formula; case; method; remark; height above the mid-plane of the sheet [Å]
one Pd atom on free-standing monolayer 1H-MoS2 with one S vacancy in the upper face, at 2% biaxial tension; where it lands from below; r2SCAN+rVV10; this method missed its lab check; -2.76
Sr/1H-TaS2 monolayer with one upper-face S monovacancy (one Sr atom, no substrate); where it lands from below; rev-vdW-DF2; the same calculation in r2SCAN+rVV10 missed its lab check; -2.62